At the the study of a defect in DD-RSH-CAM (with r2SCAN+rVV10's lattice and size correction) level, H at an interstitial site in orthorhombic GaOF in #62 shows an interstitial H donor level below the CBM (DD-RSH-CAM) of 1.18 eV, a defect acceptor level above the VBM (DD-RSH-CAM) of 6.47 eV, a distance of the deepest charge transition level from the closer band edge, calculated with DD-RSH-CAM of 1.18 eV and a ΔE_form(H_i, q = +1, EF = E_VBM) from DD-RSH-CAM with a H₂(g) reservoir of -4.29 eV.

At the the study of a defect in DD-RSH-CAM (with r2SCAN+rVV10's lattice and size correction) level, H at an interstitial site in monoclinic Li₂Mg₅In₂O₉ in #8 shows an interstitial H donor level below the CBM (DD-RSH-CAM) of 0.25 eV, a defect acceptor level above the VBM (DD-RSH-CAM) of 6.00 eV, a distance of the deepest charge transition level from the closer band edge, calculated with DD-RSH-CAM of 0.25 eV and a ΔE_form(H_i, q = +1, EF = E_VBM) from DD-RSH-CAM with a H₂(g) reservoir of -3.20 eV.

At the the study of a defect in DD-RSH-CAM (with r2SCAN's lattice and size correction) level, H at an interstitial site in monoclinic LiMgCdGaO₄ in #7 shows an interstitial H donor level below the CBM (DD-RSH-CAM) of 0.19 eV, a defect acceptor level above the VBM (DD-RSH-CAM) of 5.38 eV, a distance of the deepest charge transition level from the closer band edge, calculated with DD-RSH-CAM of 0.19 eV and a ΔE_form(H_i, q = +1, EF = E_VBM) from DD-RSH-CAM with a H₂(g) reservoir of -3.35 eV.

According to the study of a defect in DD-RSH-CAM (with r2SCAN's lattice and size correction), H at an interstitial site in rhombohedral Na₈SnO₆ in #148 has an interstitial H donor level below the CBM (DD-RSH-CAM) of 1.00 eV, a defect acceptor level above the VBM (DD-RSH-CAM) of 4.55 eV, a distance of the deepest charge transition level from the closer band edge, calculated with DD-RSH-CAM of 1.00 eV and a ΔE_form(H_i, q = +1, EF = E_VBM) from DD-RSH-CAM with a H₂(g) reservoir of -3.65 eV.

According to the study of a defect in DD-RSH-CAM (with r2SCAN+rVV10's lattice and size correction), interstitial H in Sn3O4F4 in C2/c has an interstitial H donor level below the CBM (DD-RSH-CAM) of 0.19 eV, a distance of the deepest charge transition level from the closer band edge, calculated with DD-RSH-CAM of 0.19 eV and a ΔE_form(H_i, q = +1, EF = E_VBM) from DD-RSH-CAM with a H₂(g) reservoir of -5.00 eV.

According to the study of a defect in DD-RSH-CAM (with r2SCAN's lattice and size correction), H at an interstitial site in monoclinic Na₂CN₂ (disodium cyanamide) in #12 has an interstitial H donor level below the CBM (DD-RSH-CAM) of 2.30 eV, a defect acceptor level above the VBM (DD-RSH-CAM) of 4.19 eV, a distance of the deepest charge transition level from the closer band edge, calculated with DD-RSH-CAM of 2.30 eV and a ΔE_form(H_i, q = +1, EF = E_VBM) from DD-RSH-CAM with a H₂(g) reservoir of -1.77 eV.

According to the study of a defect in DD-RSH-CAM (with r2SCAN's lattice and size correction), H at an interstitial site in orthorhombic Li₂HgSiO₄ in #31 has an interstitial H donor level below the CBM (DD-RSH-CAM) of 0.25 eV, a defect acceptor level above the VBM (DD-RSH-CAM) of 4.50 eV, a distance of the deepest charge transition level from the closer band edge, calculated with DD-RSH-CAM of 0.25 eV and a ΔE_form(H_i, q = +1, EF = E_VBM) from DD-RSH-CAM with a H₂(g) reservoir of -2.85 eV.

According to the study of a defect in DD-RSH-CAM (with r2SCAN's lattice and size correction), H at an interstitial site in orthorhombic Na₅AlO₄ (pentasodium aluminate) in #59 has an interstitial H donor level below the CBM (DD-RSH-CAM) of 1.59 eV, a defect acceptor level above the VBM (DD-RSH-CAM) of 5.10 eV, a distance of the deepest charge transition level from the closer band edge, calculated with DD-RSH-CAM of 1.59 eV and a ΔE_form(H_i, q = +1, EF = E_VBM) from DD-RSH-CAM with a H₂(g) reservoir of -3.54 eV.

At the the study of a defect in DD-RSH-CAM (with r2SCAN's lattice and size correction) level, H at an interstitial site in monoclinic NaLiCdGeO₄ in #7 shows an interstitial H donor level below the CBM (DD-RSH-CAM) of 0.49 eV, a defect acceptor level above the VBM (DD-RSH-CAM) of 5.57 eV, a distance of the deepest charge transition level from the closer band edge, calculated with DD-RSH-CAM of 0.49 eV and a ΔE_form(H_i, q = +1, EF = E_VBM) from DD-RSH-CAM with a H₂(g) reservoir of -3.75 eV.

According to the study of a defect in DD-RSH-CAM (with r2SCAN+rVV10's lattice and size correction), H at an interstitial site in orthorhombic Ca₂ZnSn₂O₇ in #36 has an interstitial H donor level below the CBM (DD-RSH-CAM) of 0.31 eV, a defect acceptor level above the VBM (DD-RSH-CAM) of 4.89 eV, a distance of the deepest charge transition level from the closer band edge, calculated with DD-RSH-CAM of 0.31 eV and a ΔE_form(H_i, q = +1, EF = E_VBM) from DD-RSH-CAM with a H₂(g) reservoir of -3.19 eV.

At the the study of a defect in DD-RSH-CAM (with r2SCAN+rVV10's lattice and size correction) level, H at an interstitial site in alpha-gallium oxide in #167 shows an interstitial H donor level below the CBM (DD-RSH-CAM) of 0.05 eV, a defect acceptor level above the VBM (DD-RSH-CAM) of 5.93 eV, a distance of the deepest charge transition level from the closer band edge, calculated with DD-RSH-CAM of 0.05 eV and a ΔE_form(H_i, q = +1, EF = E_VBM) from DD-RSH-CAM with a H₂(g) reservoir of -2.90 eV.

At the a hydrogen-like model (on r2SCAN's band mass) level, H at an interstitial site in monoclinic InAlO₃ in #15 (remark: a hydrogen-like estimate) shows an interstitial H donor level below the CBM (DD-RSH-CAM) of 0.06 eV and a distance of the deepest charge transition level from the closer band edge, calculated with DD-RSH-CAM of 0.06 eV.

According to the study of a defect in DD-RSH-CAM (with r2SCAN's lattice and size correction), H at an interstitial site in calcite-type indium borate has an interstitial H donor level below the CBM (DD-RSH-CAM) of 0.93 eV, a defect acceptor level above the VBM (DD-RSH-CAM) of 5.42 eV, a distance of the deepest charge transition level from the closer band edge, calculated with DD-RSH-CAM of 0.93 eV and a ΔE_form(H_i, q = +1, EF = E_VBM) from DD-RSH-CAM with a H₂(g) reservoir of -3.03 eV.